In experiments on SiO2 (phase not stated), the mean surface energy is 0.3 J/m². Calculations on the alpha-cristobalite silicon(IV) oxide(001) surface with DFT-r2SCAN yield a surface formation energy of 2.21 J m⁻².

With DFT-r2SCAN, we obtain for the ordered Sn₀.₅Ge₀.₅O₂(100) surface in Cmmm a surface formation energy of 1.35 J m⁻².

With DFT-r2SCAN, we obtain for the Pd₁₅ReSe₃₂(001) surface in P1̄ a surface formation energy of 0.39 J m⁻².

Calculations on the O₃₂PbTi₇Zn₁₆(021) surface in C2/m with DFT-r2SCAN yield a surface formation energy of 1.09 J m⁻².

Calculations on the (10-17) surface of Fe3CoAl in R-3m with DFT-r2SCAN yield a surface formation energy of 2.49 J m⁻².

With r²SCAN+rVV10, we obtain for the CSn₃Zr₅(213̄0) surface in P6₃/mcm a surface formation energy of 1.77 J m⁻².

Calculations on the As₆Rh₇Y₄(110) surface in Im3̄m with DFT-r2SCAN yield a surface formation energy of 1.47 J m⁻².

With DFT-r2SCAN, we obtain for the PdTh(210) surface in Pnma a surface formation energy of 1.12 J m⁻².

With DFT-r2SCAN, we obtain for the eta2-AlCu(312̄) surface a surface formation energy of 1.43 J m⁻².

Calculations on the ordered Cu₂Se₂.₅S₀.₅(201) surface in Pmmn with DFT-r2SCAN yield a surface formation energy of 0.32 J m⁻².

Calculations on the Cu₂HgS₄Sn(112) surface in I4̄2m with r²SCAN+rVV10 yield a surface formation energy of 0.58 J m⁻².

Calculations on the Ir₂Sn₃(202̄1) surface in P6₃/mmc with DFT-PBEsol yield a surface formation energy of 1.23 J m⁻².

Calculations on the Co₃Fe₂Si(101̄2) surface in P3̄m1 with DFT-r2SCAN yield a surface formation energy of 2.41 J m⁻².

With DFT-r2SCAN, we obtain for the (011) surface of KCa7(O2)8 in P1 a surface formation energy of 0.59 J m⁻².

Calculations on the AgCu₂SbSe₄(103) surface in I4̄ with r²SCAN+rVV10 yield a surface formation energy of 0.45 J m⁻².

With DFT-r2SCAN, we obtain for the (010) surface of Y2Ir2Ge in C2/c a surface formation energy of 1.39 J m⁻².

With r²SCAN+rVV10, we obtain for the (011) surface of BaIBr in Pnma a surface formation energy of 0.37 J m⁻².

Calculations on the Cu₃Mg₂Os(213̄1) surface in R3̄m with DFT-r2SCAN yield a surface formation energy of 1.63 J m⁻².

With DFT-r2SCAN, we obtain for the thortveitite-type cadmium diarsenate(110) surface a surface formation energy of 0.55 J m⁻².

With r²SCAN+rVV10, we obtain for the ordered Cd₀.₇₅Zn₀.₂₅Se(110) surface in P4̄3m a surface formation energy of 0.49 J m⁻².

With DFT-r2SCAN, we obtain for the perovskite yttrium orthoscandate(010) surface a surface formation energy of 1.43 J m⁻².

With r²SCAN+rVV10, we obtain for the Cu₄P₁₀Sn(0001) surface in R3m a surface formation energy of 0.91 J m⁻².

With DFT-r2SCAN, we obtain for the L12 Pd₃V(111) surface a surface formation energy of 1.58 J m⁻².

With r²SCAN+rVV10, we obtain for the (100) surface of Cu2HgIn2S5 in Cm a surface formation energy of 0.66 J m⁻².